Calculated properties

Calculations on the reaction Rh(hfac)(CO)2* → Rh(CO)2* + hfac* on Rh(211) precovered with 1.1 hfac per nm² (1.78 nm² cell, hfac: hexafluoroacetylacetonate) with harmonic transition-state theory on optB88-vdW//rev-vdW-DF2 (remark: the same calculation in rev-vdW-DF2 missed its lab check on clean surfaces' barriers; DFT didn't follow the whole path; may be too fast, as any rise to the separated fragments isn't counted) yield a log10 of the forward rate constant in s⁻¹ at 200 °C of -1.3, a log10 of the forward rate constant in s⁻¹ at 300 °C of 1.3, a log10 of the forward rate constant in s⁻¹ at 400 °C of 3.2 and a log10 γ (reaction probability per gas-phase collision with the surface, no blocking by the layer, 300 °C) of 0.0.
With harmonic transition-state theory on r²SCAN+rVV10//rev-vdW-DF2, we obtain for the reaction Ti(C6H6)2* → Ti(cyclo[CCHCHCHCHCH])(C6H6)* + H* on Si-terminated C54-TiSi2(111) precovered with 8.8 Cl per nm² (slab area 1.82 × 10⁻¹⁴ cm² per cell) (remark: the same calculation in rev-vdW-DF2 missed its lab check on clean surfaces' barriers; the surface itself rearranges; an adsorbed state may be short-lived; the layer has a lower arrangement that the search missed; the barrier may be far too high, as the path may not begin at the reactant's lowest pose; the layer rearranges into a higher form than its reference, and a lower one may exist; may include a further rebuilding of the surface; only an estimate, as no saddle converged; may be too fast, as any rise to the separated fragments isn't counted) a log10 of the forward rate constant in s⁻¹ at 200 °C of 4.8, a log10 of the forward rate constant in s⁻¹ at 300 °C of 6.1 and a log10 of the forward rate constant in s⁻¹ at 400 °C of 7.1.
Calculations on *CHCHCC(O)CH2CH2CC → *CCHCC(O)CH2CH2CC + *H over Ir(100) with harmonic transition-state theory on rev-vdW-DF2 (remark: this method missed its lab check on barriers) yield a log10 of the forward rate constant in s⁻¹ at 200 °C of 2.3, a log10 of the forward rate constant in s⁻¹ at 300 °C of 4.3, a log10 of the forward rate constant in s⁻¹ at 400 °C of 5.7 and a log10 of the site-normalized backward rate constant in s⁻¹ at unit coverages, 300 °C of 6.0.
With harmonic transition-state theory on rev-vdW-DF2, we obtain for WCl6* → WCl5* + Cl* over Si-terminated tetragonal WSi2(112) in the presence of 4.8 CH3 per nm² (slab area 1.24 × 10⁻¹⁴ cm² per cell) (remark: this method missed its lab check on clean surfaces' barriers; includes a transfer of charge that depends on the cell, and is probably overstated; the barrier may be too high, as the path starts above the reactants' lowest state; the layer rearranges into a higher form than its reference, and a lower one may exist) a log10 of the forward rate constant in s⁻¹ at 200 °C of 5.3, a log10 of the forward rate constant in s⁻¹ at 300 °C of 6.6 and a log10 of the forward rate constant in s⁻¹ at 400 °C of 7.5.
With harmonic transition-state theory on r²SCAN+rVV10//rev-vdW-DF2, we obtain for *Zn(C2H5)2Cl → *Zn(C2H5)2 + *Cl over W(110) (remark: the same calculation in rev-vdW-DF2 missed its lab check on barriers; a bond is so stretched that an adsorbate may be little more than its pieces; no saddle, as the path falls straight to the products) a log10 of the forward rate constant in s⁻¹ at 200 °C of 12.5, a log10 of the forward rate constant in s⁻¹ at 300 °C of 12.4 and a log10 of the forward rate constant in s⁻¹ at 400 °C of 12.4.
With harmonic transition-state theory on r²SCAN+rVV10//rev-vdW-DF2, we obtain for conversion of the ring species cyclo[CH2CH2CH2CH2CH2CH2CHCH]* to cyclo[CH2CH2CH2CHCH2CH2CHCH]* with release of H* onto Pt(111) (remark: the same calculation in rev-vdW-DF2 missed its lab check on barriers) a log10 of the forward rate constant in s⁻¹ at 200 °C of 4.9, a log10 of the forward rate constant in s⁻¹ at 300 °C of 6.1, a log10 of the forward rate constant in s⁻¹ at 400 °C of 7.0, a log10 of the site-normalized backward rate constant in s⁻¹ at unit coverages, 300 °C of 3.8 and a log10 of the reactive sticking coefficient at 300 °C of 0.0.
Calculations on the dissociation of SiBrI2* into SiI2* and Br* on the Si-terminated HfSi(210) surface (lattice parameters b < c < a) with harmonic transition-state theory on optB88-vdW//rev-vdW-DF2 (remark: the same calculation in rev-vdW-DF2 missed its lab check on barriers; the saddle is mainly another motion than the bond's breaking; further bonds break past the saddle) yield a log10 of the forward rate constant in s⁻¹ at 200 °C of 12.1, a log10 of the forward rate constant in s⁻¹ at 300 °C of 12.1, a log10 of the forward rate constant in s⁻¹ at 400 °C of 12.2 and a log10 of the site-normalized backward rate constant in s⁻¹ at unit coverages, 300 °C of 7.6.
With harmonic transition-state theory on rev-vdW-DF2, we obtain for loss of one Cl atom from adsorbed NiCl2 to the surface, forming NiCl* and Cl*, on Al-terminated Ni2Al3(10-11) (remark: this method missed its lab check on barriers; it probably has a faster way to split) a log10 of the forward rate constant in s⁻¹ at 200 °C of 11.2, a log10 of the forward rate constant in s⁻¹ at 300 °C of 11.5, a log10 of the forward rate constant in s⁻¹ at 400 °C of 11.6, a log10 of the site-normalized backward rate constant in s⁻¹ at unit coverages, 300 °C of 9.3 and a log10 of the reactive sticking coefficient at 300 °C of 0.0.
With harmonic transition-state theory on RPBE//rev-vdW-DF2, we obtain for the reaction TiCp2* + H* → Ti(Cp)* + CpH* on Si/Ti-terminated Ti5Si3(0001) (remark: the program warned about an electronic state; the saddle is only one stage's, and another may be higher; a much lower path may exist; DFT didn't follow the whole path) a log10 of the site-normalized forward rate constant in s⁻¹ at unit coverages, 200 °C of -7.9, a log10 of the site-normalized forward rate constant in s⁻¹ at unit coverages, 300 °C of -4.2, a log10 of the site-normalized forward rate constant in s⁻¹ at unit coverages, 400 °C of -1.7 and a log10 of the site-normalized backward rate constant in s⁻¹ at unit coverages, 300 °C of 1.6.
Calculations on the reaction Ru(CH2CHCH2)2(cod)* → Ru(CH2CHCH2)(CH2CCH2)(cod)* + H* on Ru(0001) precovered with 1.9 CH2CHCH2 per nm² (1.59 nm² cell, cod: 1,5-cyclooctadiene) with harmonic transition-state theory on optB88-vdW//rev-vdW-DF2 (remark: the same calculation in rev-vdW-DF2 missed its lab check on clean surfaces' barriers; may be too fast, as any rise to the separated fragments isn't counted) yield a log10 of the forward rate constant in s⁻¹ at 200 °C of 6.1, a log10 of the forward rate constant in s⁻¹ at 300 °C of 7.4 and a log10 of the forward rate constant in s⁻¹ at 400 °C of 8.4.
Calculations on MoOI3(ads) → MoOI2(ads) + I(ads) on tetragonal MoSi2(110) (Mo/Si termination) with harmonic transition-state theory on optB88-vdW//rev-vdW-DF2 (remark: the same calculation in rev-vdW-DF2 missed its lab check on barriers) yield a log10 of the forward rate constant in s⁻¹ at 200 °C of 9.8, a log10 of the forward rate constant in s⁻¹ at 300 °C of 10.3, a log10 of the forward rate constant in s⁻¹ at 400 °C of 10.6 and a log10 of the site-normalized backward rate constant in s⁻¹ at unit coverages, 300 °C of 10.8.
With harmonic transition-state theory on rev-vdW-DF2, we obtain for the reaction Ni(iPr-dad)2* → Ni(CH3CH(CH3)NCHCHNC(CH3)CH3)(iPr-dad)* + H* on Ni/Si-terminated NiSi(010) (axes b < a < c) (iPr-dad: 1,4-diisopropyl-1,4-diazabutadiene) (remark: this method missed its lab check on barriers) a log10 of the forward rate constant in s⁻¹ at 200 °C of 2.6, a log10 of the forward rate constant in s⁻¹ at 300 °C of 4.5, a log10 of the forward rate constant in s⁻¹ at 400 °C of 5.8, a log10 of the site-normalized backward rate constant in s⁻¹ at unit coverages, 300 °C of -3.2 and a log10 of the reactive sticking coefficient at 300 °C of 0.0.
With harmonic transition-state theory on r²SCAN+rVV10//rev-vdW-DF2, we obtain for Cu(CF2C(O)CHC(CF3)O)* → Cu* + CF2C(O)CHC(CF3)O* at the Al/Cu-terminated η2-CuAl(001) surface, with axes labelled so that b < c < a (remark: the same calculation in rev-vdW-DF2 missed its lab check on barriers; DFT didn't follow the whole path) a log10 of the forward rate constant in s⁻¹ at 200 °C of 3.9, a log10 of the forward rate constant in s⁻¹ at 300 °C of 5.5, a log10 of the forward rate constant in s⁻¹ at 400 °C of 6.6 and a log10 of the site-normalized backward rate constant in s⁻¹ at unit coverages, 300 °C of 5.6.
With harmonic transition-state theory on rev-vdW-DF2, we obtain for the reaction Cu(P(CH3)3)(Cp)* + H* → Cu(P(CH3)3)* + CpH* on Al/Cu-terminated θ-CuAl2(101) (remark: this method missed its lab check on barriers; a bond is so stretched that an adsorbate may be little more than its pieces; only an estimate, as no saddle converged) a log10 of the site-normalized forward rate constant in s⁻¹ at unit coverages, 200 °C of 5.0, a log10 of the site-normalized forward rate constant in s⁻¹ at unit coverages, 300 °C of 6.4 and a log10 of the site-normalized forward rate constant in s⁻¹ at unit coverages, 400 °C of 7.3.
With harmonic transition-state theory on optB88-vdW//rev-vdW-DF2, we obtain for cyclo[C(CCH2)CHCHCHCH]* → cyclo[C(CCH2)CCHCHCH]* + H* on Co/Si-terminated CoSi2(110) (remark: the same calculation in rev-vdW-DF2 missed its lab check on barriers) a log10 of the forward rate constant in s⁻¹ at 200 °C of 8.4, a log10 of the forward rate constant in s⁻¹ at 300 °C of 9.4, a log10 of the forward rate constant in s⁻¹ at 400 °C of 10.1, a log10 of the site-normalized backward rate constant in s⁻¹ at unit coverages, 300 °C of 7.1 and a log10 of the reactive sticking coefficient at 300 °C of 0.0.
With harmonic transition-state theory on r²SCAN+rVV10//rev-vdW-DF2, we obtain for the reaction MoHCp(CO)3* → MoCp(CO)3* + H* on Mo(110) precovered with 11.4 O per nm² (slab area 1.75 × 10⁻¹⁴ cm² per cell) (remark: the same calculation in rev-vdW-DF2 missed its lab check on clean surfaces' barriers; a bond is so stretched that an adsorbate may be little more than its pieces; it may split as it lands; the layer has a lower arrangement that the search missed; may be too fast, as any rise to the separated fragments isn't counted) a log10 of the forward rate constant in s⁻¹ at 200 °C of 5.9, a log10 of the forward rate constant in s⁻¹ at 300 °C of 7.2 and a log10 of the forward rate constant in s⁻¹ at 400 °C of 8.0.